An O atom (bonded to 5 Zn at 2.02 to 2.30 Å) in amorphous Ga-Zn-O with Ga:Zn = 1:5 (non-defective cell, melt-quench realization 1) was studied in HSE06 on r²SCAN geometries (remark: such values missed their lab check; a learned potential made the glass), where its C_Q (e²qQ/h) of ¹⁷O equals -1.76 MHz.

Within HSE06 on r²SCAN geometries, an O atom (bonded to 3 In and 1 Zn; 3.00 Å from the defect) at interstitial H (charge -1; as a hydroxyl; nearest metals In at 2.5 Å, In at 2.5 Å, In at 2.8 Å, Zn at 2.8 Å and In at 3.0 Å) in amorphous InGaZnO4 quenched at 270 K/ps (remark: such values missed their lab check; a learned potential made the glass; metals trap two of the electrons, and in HSE06 such forms are almost never as stable as charge +1) is found to have a C_Q (e²qQ/h) of ¹⁷O of 2.55 MHz.

Within LAK on r²SCAN geometries, an O atom (bonded to 2 In and 2 Zn; 3.71 Å from the defect) at interstitial H (charge +1; as a hydroxyl; nearest metals Ga at 2.3 Å, Ga at 2.5 Å, Zn at 2.7 Å, Ga at 3.3 Å and In at 3.3 Å) in amorphous In-Ga-Zn oxide (In:Ga:Zn = 2:1:2) (remark: such values missed their lab check; a learned potential made the glass; includes a lasting rearrangement of the glass) is found to have a C_Q (e²qQ/h) of ¹⁷O of -1.61 MHz.

An O atom (neighbours In at 2.12 Å (which has 4 O), In at 2.17 Å (5 O), Zn at 2.18 Å (4 O), In at 2.22 Å (5 O); 2.54 Å from the defect) at interstitial H (charge -1; as H on metal; nearest metals Zn at 1.8 Å, In at 1.8 Å, Ga at 2.3 Å, Zn at 2.6 Å and In at 3.5 Å) in amorphous In-Ga-Zn-O (In:Ga:Zn = 3:1:2) was studied in LAK on r²SCAN geometries (remark: such values missed their lab check; a learned potential made the glass; usually not the lowest form at this charge), where its C_Q (e²qQ/h) of ¹⁷O equals -2.80 MHz and its asymmetry parameter η of the electric field gradient tensor equals 0.21.

Within r²SCAN, an O atom (bonded to 2 In and 1 Zn; 2.93 Å from the defect) at an O vacancy (charge +2; the missing O was bonded to 3 In and 1 Zn; nearest metals In at 2.3 Å, Zn at 2.5 Å, In at 2.7 Å, In at 3.2 Å and In at 3.3 Å) in amorphous In-Zn-O with In:Zn = 1:2 (remark: such values missed their lab check; a learned potential made the glass) is found to have a C_Q (e²qQ/h) of ¹⁷O of -3.38 MHz and an asymmetry parameter η of the electric field gradient tensor of 0.60.

Within LAK on r²SCAN geometries, an O atom (of a hydroxyl; neighbours In at 2.20 Å (which has 5 O), In at 2.27 Å (6 O), In at 2.42 Å (6 O); H at 0.970 Å; 0.97 Å from the defect) at interstitial H (charge +1; as a hydroxyl; nearest metals In at 2.6 Å, In at 2.7 Å, In at 2.7 Å, Zn at 2.8 Å and Ga at 3.2 Å) in amorphous In-Ga-Zn oxide (In:Ga:Zn = 2:1:1) (remark: such values missed their lab check; a learned potential made the glass) is found to have a C_Q (e²qQ/h) of ¹⁷O of -6.51 MHz and an asymmetry parameter η of the electric field gradient tensor of 0.74.

Within HSE06 on r²SCAN geometries, an O atom (bonded to 2 In and 2 Zn; 2.50 Å from the defect) at interstitial H (charge -1; as H on metal; nearest metals Zn at 1.6 Å, Zn at 1.7 Å, In at 2.6 Å, In at 2.7 Å and In at 3.5 Å) in amorphous In-Ga-Zn-O (In:Ga:Zn = 3:1:1) (remark: such values missed their lab check; a learned potential made the glass; usually not the lowest form at this charge; includes a lasting rearrangement of the glass) is found to have a C_Q (e²qQ/h) of ¹⁷O of 2.57 MHz.

Within r²SCAN with semicore states, an O atom (bonded to 3 In at 2.07 to 2.10 Å) in amorphous In-Ga-Zn-O (In:Ga:Zn = 4:1:1) (non-defective cell, melt-quench realization 1) (remark: such values missed their lab check; a learned potential made the glass) is found to have a C_Q (e²qQ/h) of ¹⁷O of 5.44 MHz.